Computed values

According to r2SCAN, 3C-SiC (F-43m) with Cd on 3.12% of the Si sites (1.5×10²¹ cm⁻³) (periodic array of neutral dopants, at the undoped r2SCAN lattice, site symmetry -43m) (remark: not checked against measurements) has an average bond length around Cd of 2.156 Å, a magnitude of the Cd off-centring from the lattice site of 0.00 Å, a mag. moment/dopant of 2 μ_B and an average first-shell distance around the replaced atom in the undoped lattice of 1.887 Å.